Computed values

When the recoil ejection of S from the surface of (100) surface of molybdenum, initially bare, with 5.1 sulfur atoms added per square nanometer (kick along the outward normal to the S atom, which has 5 S-Mo bonds to the surface and is outermost, 0.79 nm² cell at 0 K, one trajectory after a recoil of 7.471 eV) is calculated with r2SCAN molecular dynamics, the maximum attractive force on the departing S atom is 3.31 eV/Å, the vertical distance risen by S at the point of strongest force is 1.34 Å, the polar emission angle as the S comes clear of the surface is 0 °, the parallel kinetic energy E∥ of S on clearing the surface is 0.00 eV, the kinetic energy of the substrate when S clears the surface is 0.17 eV and the maximum atomic displacement in the slab as the S atom clears the surface is 0.24 Å.